Calculated properties

crystal	symmetry	theory	density [g/cm³]	energy above competing phases [meV/atom]	cohesive energy [eV/atom]
RaPb2F6	I4/mmm, no. 139	r²SCAN+rVV10	7.57	25	4.54